Calculated properties

- breakdown of SiH3SiH2 already adsorbed on ruthenium (0001) into SiH3* and SiH2*: harmonic transition-state theory on rev-vdW-DF2 (remark: this method missed its lab check on barriers; an adsorbate has partly split) log10 of the forward rate coefficient in s⁻¹ at 200 °C 9.6, log10 of the forward rate coefficient in s⁻¹ at 300 °C 10.1, log10 of the forward rate coefficient in s⁻¹ at 400 °C 10.5